First-principles data

According to HSE, the (110) facet of K2MnHgCl6 (P-1) (slab thickness = 7.2 Å) (remark: not the ground state) has an ionization energy of 7.42 eV.